Simulation summary

compound & symmetry & system & method & remark & result \\
\hline
Ti4Pt3NiGe4 & R3m & Co substituting for Ni, 1 in 4 & MACE-MPA-0 (machine-learned potential) & - & energy of substitution -0.15 eV \\
cubic ZrRuFeSn (110) surface & F$\bar{4}$3m & 11.1 Å film & BEEF-vdW & doubtful: it includes the strain energy of another functional's geometry & E$_{surf}$ 1.85 J m⁻² \\
ScHf2Rh4Zn & R-3m & (10-10) surface, 6.4 Å film & r²SCAN & - & theoretical energy gap 0.00 eV \\
trigonal ZrMoN$_{2}$ & P31m & neutral molybdenum vacancy (6-fold site), 36-atom cell, from the pure elements & PET-OMat-S (machine-learned potential) & - & ΔE$_{f}$ 2.52 eV \\
tetragonal AuAgIn (110) surface & I4mm & 4.5 Å film & LDA & doubtful & average DOS within approximately ±0.2 eV of the Fermi level 0.534 states/eV per atom \\
double perovskite Y$_{2}$CoMnO$_{6}$ (010) surface & - & 8.3 Å film & HSE06 & - & E$_{vac}$ − E$_{F}$ 5.39 eV \\
rhombohedral Ta$_{2}$Mo$_{3}$ (0001) surface & R$\bar{3}$m & 4.6 Å film & HSE12s & - & theoretical energy gap 0.00 eV \\
tetragonal CaRh$_{2}$GaGe (100) surface & I4mm & 4.2 Å film & HSE06 & doubtful: it includes the strain energy of another functional's geometry & E$_{surf}$ 1.49 J m⁻² \\
monoclinic Ca$_{2}$Ir$_{2}$InSn$_{3}$ (010) surface & Cm & 10.8 Å film & LDA & - & E$_{vac}$ − E$_{F}$ 3.85 eV \\
tetragonal CrIr$_{4}$ (001) surface & I4/m & 9.4 Å film & r²SCAN & - & E$_{vac}$ − E$_{F}$ 5.26 eV \\
monoclinic GaAlSe$_{3}$ & C2/m & - & PBEsol+D3(BJ) & - & effective mass of electrons 0.18 mₑ \\
La2HfZrPt2 & Ibam & - & v2-sregTM & - & average DOS within approximately ±0.4 eV of the Fermi level 0.878 states/eV per atom \\
monoclinic La$_{2}$ScZrAs$_{4}$ & P2/m & neutral lanthanum vacancy (site 2 of 2), 32-atom cell, from the pure elements & r2SCAN+SOC & doubtful: it includes the strain energy of another functional's geometry & ΔE$_{f}$ 4.67 eV \\
tetragonal YAgIn$_{5}$ & P4/mmm & substitutional cadmium on the silver site, 1 in 4 & PET-OMat-S (machine-learned potential) & - & energy of substitution 0.34 eV \\
tetragonal Pd$_{4}$In$_{3}$Al (110) surface & P4/mmm & 4.4 Å film & HSE12 & - & theoretical energy gap 0.00 eV \\
Ti2CO & - & (110) film, about 8 Å thick, with Mn for the outermost Ti & PBEsol & - & E$_{vac}$ − E$_{F}$ 4.67 eV \\
MnGe2 & Fmmm & - & MS0 & - & average DOS within approximately ±0.4 eV of the Fermi level 0.262 states/eV per atom; degree of spin polarisation around E$_{F}$ 57.63 %; max. atomic spin moment m$_{s}$ 1.097 μB \\
SnSb2Te4 & R-3m & Hg substituting for Sb, 1 in 8 & LDA & doubtful: it includes the strain energy of another functional's geometry & energy of substitution 0.22 eV \\
rhombohedral SrMgZn$_{2}$ & R$\bar{3}$m & - & PBEsol & - & B$_{0}$ 36 GPa \\
tetragonal Ni$_{2}$ZrGe$_{2}$ (100) surface & I4/mmm & 3.8 Å film & HSE06 & doubtful: it includes the strain energy of another functional's geometry & E$_{surf}$ 1.78 J m⁻² \\
tetragonal Sr$_{2}$CaAu$_{2}$ (101) surface & P4/mbm & 11.8 Å film & r²SCAN & doubtful: it includes the strain energy of another functional's geometry & E$_{surf}$ 0.71 J m⁻² \\
orthorhombic NbV$_{2}$C (010) surface & Cmcm & 13.2 Å film & r²SCAN & - & E$_{surf}$ 3.03 J m⁻² \\
trigonal Ga$_{6}$TeSe$_{2}$S$_{3}$ & P3m1 & substitutional zinc on the gallium site (site 3 of 6), 1 in 18 & r2SCAN+D3(BJ) & - & a-axis length 3.728 Å; c lattice constant 23.53 Å; mean distance between the dopant and its 4 nearest neighbours 2.379 Å; ΔV$_{atom}$/V$_{atom}$ -1.126 % \\
cubic NaMgIrH$_{6}$ & F$\bar{4}$3m & substitutional gold on the magnesium site, 1 in 4 & PBEsol & - & net spin magnetisation per cell 1 μB; max. atomic spin moment m$_{s}$ 0.271 μB \\
cubic ScZrRh$_{2}$ & Fm$\bar{3}$m & - & r²SCAN & - & ΔE$_{f}$ -0.95 eV/atom \\
ScVFe2 & P4/mmm & (110) surface, 4.1 Å film & r²SCAN & doubtful & mean NN distance 2.434 Å; slab thickness between the outermost nuclei 2.826 Å; separation of the closest pair of atoms 2.331 Å \\
tetragonal ZrPt$_{2}$Ag & I4/mmm & substitutional copper on the platinum site, 1 in 16 & PET-OMAD-S (machine-learned potential) & - & energy of substitution 1.39 eV \\
monoclinic FeAsO$_{4}$ (010) surface & P2$_{1}$/c & 12.2 Å film & PBEsol & not the ground state & EA 6.12 eV \\
triclinic Cu$_{5}$Si$_{2}$S$_{7}$ & P1 & substitutional zinc on the silicon site, 1 in 4 & r²SCAN & - & a-axis length 5.277 Å; lattice constant b 6.360 Å; c lattice constant 8.152 Å; mean distance between the dopant and its 4 nearest neighbours 2.305 Å; ΔV$_{atom}$/V$_{atom}$ 0.906 % \\
tetragonal Co$_{4}$PtAl$_{5}$ (110) surface & P4/mmm & 4.0 Å film & PBEsol & doubtful & net magnetic moment μ 0.29 Bohr magnetons per atom \\
tetragonal CrMnPd$_{6}$ & P4/mmm & substitutional iron on the manganese site, 1 in 4 & r²SCAN & - & energy of substitution 0.85 eV \\
MgCu$_{4}$P$_{2}$ & - & (001) surface slab, about 9 Å thick (on the ordered crystal's own axes), with Ca for the outermost Mg & PBEsol & - & E$_{vac}$ − E$_{F}$ 4.22 eV \\